Crystal  Case  Theory  Remark  Fermi-level density of states of cation layer 1 [per eV per cation]  Fermi-level density of states of cation layer 2 [per eV per cation]  Fermi-level density of states of cation layer 3 [per eV per cation]  Fermi-level density of states of cation layer 4 [per eV per cation]  Fermi-level density of states of cation layer 5 [per eV per cation]  Fermi-level density of states of cation layer 6 [per eV per cation]
shorted metal-ferroelectric-metal structure of Pca2_1 Hf0.5Zr0.5O2(001) with Mo(110) as top and bottom electrodes  8 cation planes thick, ordered alloy, bcc Mo strained to fit the film, abrupt single-domain model, polarization counted from cubic fluorite, polarized from bottom to top, with one O moved from the film's outermost layer into the electrode at the top interface, one per 79 Å², neutral cell, planes counted from the interface that the polarization points away from  r2SCAN+rVV10  not checked against measurements  0.090  0.0054  0.00028  2.5e-05  6e-05  0.00072